formula	symmetry	case	functional	result
Re4As6S3	No. 160	+2% uniaxial strain along [11-20]	GGA-PBEsol	lattice constant a 6.977 Å; lattice constant c 17.05 Å; density 8.834 g/cm³; mean distance to the nearest neighbour 2.386 Å; shortest distance from S to its first shell of neighbours 2.316 Å; longest distance from S to its first shell of neighbours 2.336 Å
BaSrHfTiO6	Pmmm	-	GGA-PBE	longest distance from Ti to its first shell of neighbours 2.054 Å